Compound & Space group & Case & Theory & Remark & Result \\
\hline
amorphous In-Zn oxide (In:Zn = 2:1) & - & In atom (neighbours O at 2.15, 2.16, 2.18, 2.19 and 2.24 Å; nearest metal Zn at 3.00 Å; 3.81 Å from the defect) at an O vacancy (charge +1; the missing O was bonded to 3 In and 1 Zn; nearest metals In at 1.8 Å, In at 2.2 Å, Zn at 2.2 Å, In at 2.8 Å and In at 3.6 Å) & DFT (r2SCAN) & a learned potential made the glass; it may ionize in a larger cell; this form is never the stable one in HSE06 & integrated s spin density within the atom's PAW sphere 0.003 electrons; p-projected spin density integrated over the atomic PAW sphere 0.000 electrons; net spin of d character in the atom's projector augmented-wave sphere 0.000 electrons \\
a-In-Ga-O (In:Ga = 2:1) containing an O_i defect & - & where, in charge state 0, a peroxide bond joins an O with 2.12 and 2.19 Å bonds to In and an O with 2.22, 2.25 and 2.35 Å bonds to In & DD-PBE0 & a learned potential made the glass; not checked against measurements, and a related check on crystals missed; one site in one model & (0/-2) CTL below the CBM 1.09 eV; (0/-2) CTL above the VBM 2.23 eV \\
electron-induced loss of a singly charged fluorine cation from gas-phase PtF$_{2}$ leaving neutral PtF and 2 free electrons & - & - & CCSD(T)//ωB97X-D3(BJ) & not checked against measurements & thermochemical onset at 0 K 21.92 eV \\
3C-SiC (space group F-43m) with 1.56% of the C atoms replaced by In (7.6×10²⁰ cm⁻³) & - & without spin-orbit coupling, periodic arrangement of neutral dopant atoms, undoped bulk r2SCAN cell dimensions & DFT (r2SCAN) & not checked against measurements & theoretical change in the gap between the host-like VBM and CBM on doping 0.122 eV \\
amorphous multicomponent oxide with In, Ga and Zn cations in a mole ratio of 10:1:1 & - & Ga atom (bonded to 4 O at 1.80 to 1.88 Å) (the lower in coupling of 2 such), defect-free, melt-quenched sample 4 & LAK on r2SCAN geometries & such values missed their lab check; a learned potential made the glass & NQCC C_Q for Ga-71 -14.1 MHz \\
WO$_{2}$Br$_{2}$* → WOBr$_{2}$* + O* on W(110) & - & - & r2SCAN+rVV10//rev-vdW-DF2 & the same calculation in rev-vdW-DF2 missed its lab check; a bond is so stretched that an adsorbate may be little more than its pieces; the barrier may be far too high, as the path may not begin at the reactant's lowest pose; no saddle, as the path falls straight to the products; further bonds break past the saddle & peak energy of the proposed reaction pathway with respect to the adsorbed reactant 0.51 eV \\
an O vacancy near the interface of amorphous HfO2 on amorphous InGa3Zn2O8 & - & 1.7 Å into the amorphous InGa3Zn2O8 from interface 2, at a site bonded to 2 Ga + 1 In + 1 Zn, Fermi level at the VBM of amorphous InGa3Zn2O8, against O2 molecules & DFT (r2SCAN) & one site in one model; not converged with the cell's size; not checked against measurements & formation energy (q = +1) 2.53 eV \\
sinoite (Si$_{2}$N$_{2}$O) & - & O antisite on the N site, net charge -1 e & DFT (r2SCAN) & such values missed their lab check; the frozen core may make Si's shifts 10 to 20% too large & Si 2p binding energy shift relative to defect-free bulk in the initial-state approximation (single atom 1.4 Å from the defect centre) -0.76 eV; Si 2p binding energy shift relative to defect-free bulk in the initial-state approximation (single atom 1.8 Å from the defect centre) -0.93 eV; Si 2p binding energy shift relative to defect-free bulk in the initial-state approximation (single atom 2.2 Å from the defect centre) -1.32 eV; Si 2p binding energy shift relative to defect-free bulk in the initial-state approximation (single atom 3.3 Å from the defect centre) -0.60 eV; Si 2p binding energy shift relative to defect-free bulk in the initial-state approximation (single atom 3.4 Å from the defect centre) -0.46 eV; Si 2p binding energy shift relative to defect-free bulk in the initial-state approximation (single atom 4.0 Å from the defect centre) -0.92 eV \\
SOCl$_{2}$ adsorbate on non-crystalline HfO$_{2}$ with an areal density of 6.7 OH groups per nm² & - & undissociated, 0.84 molecules/nm² & RPBE-D3//r2SCAN+rVV10 & not checked against measurements; one small patch, and a learned potential made the glass; at best metastable, as a reacted form is lower in r2SCAN+rVV10 & electronic adsorption energy ΔE$_{ads}$, exothermic negative -0.57 eV \\
electron-induced heterolytic cleavage CoF$_{4}$ → CoF$_{3}$⁺ + F⁻ in the gas phase & - & - & B2GP-PLYP-D3(BJ)//ωB97X-D3(BJ) & not checked against measurements; a ground state's spin is unsure & thermochemical onset at 0 K 11.47 eV \\
antipolar Pbca-ZrO$_{2}$ with 6.25% of the host cations replaced by gadolinium and 1.56% of the oxygen sites left vacant to compensate & - & epitaxial constraint: polar phase (001), biaxial strain -2%, orientation of lowest energy for this phase, 1 SQS, Zr$_{30}$Gd$_{2}$O$_{63}$ & DFT-LDA & not checked against measurements & energy referenced to the polar Pca21 film -37.6 meV per formula unit \\
Si(001)-(2×1)-Cl surface & - & reaction GeH4(g) + Cl* → GeH3* + HCl(g) (exchange with a surface group; the two bonds swap partners) at a surface Ge atom next to Si, cell cross-section 2.36 nm² parallel to the surface & ωB97M-V//r2SCAN+rVV10 & not checked against measurements; includes a rearrangement after desorption & E$_{des}$ (product) -0.09 eV \\
Cu$_{2}$O(100) with 5.6 bridging OH per 100 Å² (model for the native oxide on copper) & - & H2O adsorbed on a full inhibitor layer of bis(dimethylamino)dimethylsilane (bound by SiMe2(NMe2)2 + H* → SiC4H12N* + C2H7N; 1.4 per nm²), cell footprint 1.43 nm² & r2SCAN+rVV10 & - & d(O_ads–H_surf), shortest 1.93 angstrom; d(H_ads–O_surf), shortest 2.04 angstrom; Bader net charge of the adsorbate -0.02 e \\
the aqueous equilibrium [Sc(HO2)2(H2O)4]⁺ + HO2⁻ ⇌ [Sc(HO2)3(H2O)3] + H2O & - & ligand, in any protonation state: peroxide & r2SCAN-D4/SMD//B3LYP-D4 with 12 explicit outer waters & the same calculation in ωB97M-V/SMD missed its lab check; the method's mean absolute error on like measurements is 1.9 log units & log₁₀ K$_{bind}$ (25 °C) 2.4 \\
V_O in a-In-Ga-Zn-O (In:Ga:Zn = 1:2:1) & - & 171-atom model no. 7 & HSE06 (relaxed in HSE06) & a learned potential made the glass; not checked against measurements & long-range diffusion barrier relative to the most stable site, q = +2 1.87 eV \\
non-crystalline InGaZnO$_{4}$ & - & O atom (bonded to 2 Ga and 1 Zn; 3.81 Å from the defect) at interstitial H (charge -1; as H on metal; nearest metals In at 1.9 Å, In at 2.2 Å, Ga at 2.6 Å, Ga at 2.6 Å and Zn at 2.8 Å) & HSE06 on r2SCAN geometries & such values missed their lab check; a learned potential made the glass; usually not the lowest form at this charge & ¹⁷O quadrupolar coupling constant C_Q 5.32 MHz \\
Ta & P42/mnm & dissolved Ru & optB86b-vdW on r2SCAN geometries & the same calculation in r2SCAN missed its lab check & equilibrium activation enthalpy of interstitial diffusion, with its most stable site as the zero of energy 4.21 eV \\
Σ7 (321)[-111] symmetric tilt grain boundary in fcc Rh & - & - & PBEsol + Landauer transport & the same calculation in r2SCAN missed its lab check & specific resistance 0.508 fΩ m²; mean electron reflectivity 53.8 %; area-normalized Landauer conductance 1.060 ×10¹⁵ S/m² \\
amorphous multicomponent oxide with In, Ga and Zn cations in a mole ratio of 1:3:2 & - & O atom (neighbours Ga at 1.82 Å (which has 4 O), Ga at 1.83 Å (4 O), Zn at 2.06 Å (4 O); 3.9 Å from the defect) at an O vacancy (charge 0; the missing O was bonded to 1 In, 1 Ga and 1 Zn; nearest metals Zn at 1.7 Å, In at 2.0 Å, Ga at 2.6 Å, Zn at 3.2 Å and Ga at 3.6 Å) & DFT (r2SCAN) & not checked against measurements; a learned potential made the glass; with the core hole its sign may differ & initial-state oxygen 1s core-electron binding energy minus its mean value in the film without defects -0.16 eV; O 1s binding energy shift in the initial-state approximation, relative to the same atom without the defect -0.46 eV \\
gas-phase dissociation AsMe2(SMe) → AsMe2 + SMe & - & - & r2SCAN-D4//ωB97X-D3(BJ) & not checked against measurements & bond dissociation energy (BDE) at 0 K 2.51 eV \\
Si & - & Se on a lattice site next to Se on a lattice site, net spin moment: 0 μB for charge +2, 1 μB for charge +1 & DD-r2SCAN & such values missed their lab check & vertical emission energy for radiative electron capture at charge state +2 0.44 eV; vertical photoionization energy for electron emission from charge state +1 0.49 eV; E$_{em}$^vert (h⁺ capture, initial q = +1) 0.66 eV; vertical excitation energy from the VBM to the defect level, initial charge state +2 0.71 eV \\
gas-phase dissociation iPr-amd → (CH3)2CHNCNCH(CH3)2 + CH3 & - & parent molecule: the neutral radical of the N,N'-diisopropylacetamidinato ligand & B2GP-PLYP-D3(BJ)//ωB97X-D3(BJ) & not checked against measurements & bond dissociation energy (BDE) at 0 K 0.81 eV \\
pristine Mo(110) & - & C atom (in C6H16NSi; bonded to H, N and 2 C; one of 2 alike) of reacted SiH3(NiPr2) (split into C6H16NSi (on Mo) and H (on Mo)), adsorbed at a surface density of 0.89 × 10¹⁴ per cm² & r2SCAN on r2SCAN+rVV10 geometries & other products may be lower; the hole is probably overscreened in this small cell; a charge-transfer final state, so the main line may lie higher & C Bader charge (core-hole state, incl. hole charge) -0.69 e; adsorbate's uptake of Bader electrons in response to core ionisation (overstates the charge transfer) 0.52 \\
intermediate in the aqueous cleavage of the Si-H bond of Si(OSiH3)3-H (a cluster model of silicon's native oxide) by HF with H3O⁺ & - & 3 further explicit waters, etchant at 1 mol/L, its parts already together, associative path; at this point: adduct & ωB97M-V/SMD//B3LYP-D4 & - & Si-H WBO (bond to leaving group) 0.82; IAO charge on the central Si atom 1.66 e; IAO charge on the leaving H -0.23 e; Si-F Wiberg bond order (new bond) 0.46 \\
In_N in free-standing monolayer h-BN & - & - & rev-vdW-DF2 & such values missed their lab check & (+1/0) CTL above the VBM 0.94 eV; ε(+1/0) − E$_{vac}$ -5.03 eV; acceptor ionization energy (0/-1) 4.01 eV; ε(0/-1) − E$_{vac}$ -1.96 eV \\
amorphous In-Zn oxide (In:Zn = 1:5) & - & In atom (bonded to 5 O; 3.93 Å from the defect) at an O vacancy holding one H (charge -1; as H on metal; the missing O was bonded to 1 In and 3 Zn; nearest metals Zn at 1.8 Å, Zn at 2.2 Å, In at 2.3 Å, Zn at 2.5 Å and Zn at 3.1 Å) & LAK on r2SCAN geometries & such values missed their lab check, which had only other elements; a learned potential made the glass; it may ionize in a larger cell; metals trap two of the electrons, and in HSE06 such forms are almost never as stable as charge +1 & ¹¹⁵In nuclear quadrupole coupling constant (C_Q) 223 MHz \\
SnO2 (P42/mnm) with Se on 2.08% of the O sites (1.1×10²¹ cm⁻³) & - & periodic array of neutral dopants, at the undoped r2SCAN lattice, site symmetry m, no spin-orbit coupling & LAK on r2SCAN geometries & not checked against measurements; another form is close in energy, and other methods may prefer it & electron–dopant coupling strength (RMS matrix element × cell volume, Δk = 0.65 Å⁻¹, 1.50 eV from the CB edge) 38 eV Å³ \\
wurtzite-structure GaN containing 4.17 at.% beryllium and 4.17 at.% titanium relative to total cations & - & unstressed, disorder represented by a single Ga$_{44}$Be$_{2}$Ti$_{2}$N$_{48}$ quasirandom cell & DFT-LDA & not checked against measurements & lattice parameter a 3.144 angstrom; c-axis lattice parameter 5.115 angstrom \\
MeNCH2 adsorbed on hydroxylated α-Al2O3(0001), with 15.3 bridging OH per nm² & - & undissociated, 0.73 molecules/nm² & ωB97M-V//r2SCAN+rVV10 & not checked against measurements & electronic adsorption energy ΔE$_{ads}$, exothermic negative -0.52 eV \\
P substituting for W at the (112)[1-10] symmetric tilt grain boundary in C11b WSi2 & - & one solute atom per 0.82 nm² & RPBE & not checked against measurements & Δ(2γ_int) per solute atom in the Rice-Wang model, solute at its most stable site on either fracture surface (negative = embrittling) -1.92 eV \\
low-density non-crystalline SiO$_{2}$ & - & one H2O molecule, bottleneck of one cell, d(center–nearest atom) = 3.12 Å in the unperturbed host, guest–host d$_{min}$ = 2.25 Å for H···O & transition-state theory on r2SCAN+rVV10 & not checked against measurements; the glass is a bond-switching model; a lower path may be missing; uncertain by an order of magnitude or more; a real film may be far more permeable & decadic logarithm of the gas permeability coefficient in mol·m⁻¹·s⁻¹·Pa⁻¹ for that cell at infinite dilution and 200 °C -11.4; decadic logarithm of the gas permeability coefficient in mol·m⁻¹·s⁻¹·Pa⁻¹ for that cell at infinite dilution and 400 °C -11.9; decadic logarithm of the gas permeability coefficient in mol·m⁻¹·s⁻¹·Pa⁻¹ for that cell at infinite dilution and 900 °C -12.3 \\
C15b Laves phase MgCu$_{4}$Sn & - & r2SCAN-relaxed structure & DFT (r2SCAN) & - & ballistic conductance per unit area across the (001) plane 0.314 ×10¹⁵ S/m²; ballistic conductance per unit area across the (110) plane 0.329 ×10¹⁵ S/m²; ballistic conductance per unit area across the (111) plane 0.315 ×10¹⁵ S/m² \\